Simulation summary

crystal & symmetry & functional & effective DOS Nv (T = 300 K) [cm^-3] & VB1–VB2 splitting in the spin channel of the VBM [eV] & magnitude of the VBM offset between spin channels [eV] \\
\hline
orthorhombic TaP2O8 & Pnma & r²SCAN & 3.2e+20 & 0.00 & 0.35 \\
triclinic CoCuRb2Br6 & P-1 & r²SCAN+U+rVV10 & 2.6e+19 & 0.34 & 0.24 \\
orthorhombic Na3EuC3O9 & Ama2 & r²SCAN & 1.8e+20 & 0.03 & 0.36 \\
orthorhombic CrCeS3 & Pnma & r²SCAN & 4.8e+20 & 0.00 & 0.02 \\